Formula & Symmetry & Case & Theory & Result \\
\hline
WCo & Pmma & - & LDA+SOC & lowest optical phonon at the zone centre (negative if imaginary) 73.83 cm⁻¹ \\
cubic tungsten(VI) oxide & - & strained +2.25% in shear between [001] and [110] & LDA & lowest optical phonon at the zone centre (negative if imaginary) -247.8 cm⁻¹ \\
rhombohedral bismuth & R-3m & ε_biax = +0.8% in the (11-20) plane & LDA & lowest optical phonon at the zone centre (negative if imaginary) 65.70 cm⁻¹ \\
InAl2BN4 & P-42m & +3.6% strain applied along the [001] axis & GGA-PBEsol & lowest optical phonon at the zone centre (negative if imaginary) 202.7 cm⁻¹; mean lattice thermal conductivity at 300 K 41.69 W/(m K); lattice thermal conductivity across the c axis at 300 K 44.03 W/(m K); lattice thermal conductivity along the c axis at 300 K 37.02 W/(m K); mean lattice thermal conductivity at 300 K with a single isotope of each element 42.02 W/(m K) \\